{"formula": "hexagonal ReTaTe₄", "sg": "P-6m2", "case": "at 4 GPa", "xc": "rev-vdW-DF2", "computed band gap [eV]": 0.0}
{"formula": "MgLaScO4", "sg": "I4mm", "case": "on the lattice of MgLaLuO4", "xc": "DFT-r2SCAN", "computed band gap [eV]": 3.2}
{"formula": "rhombohedral Al₂SbP", "sg": "R3m", "case": "Pm order with 50% unlike pairs", "xc": "HSE06@PBE", "computed band gap [eV]": 1.1}
{"formula": "triclinic BiK₂SbTe₄", "sg": "P-1", "case": "on the lattice of Tl2BiSbTe4", "xc": "RPBE", "computed band gap [eV]": 0.8}
{"formula": "orthorhombic AlGaTlSb₃", "sg": "Imm2", "case": "on the lattice of InGaAlSb3", "xc": "DFT-PBEsol", "computed band gap [eV]": 0.0}
{"formula": "rhombohedral NiAgAsCl", "sg": "R3m", "case": "+0.75% biaxial strain in the (0001) plane", "xc": "DFT-PBEsol", "computed band gap [eV]": 0.0}
{"formula": "ScGe₂SbS₅", "case": "2D form, +1% biaxial strain in its plane", "xc": "SCAN", "computed band gap [eV]": 1.0}
{"formula": "ZnCuS2", "sg": "P4/nmm", "case": "at 2 GPa", "xc": "rVV10", "computed band gap [eV]": 0.0}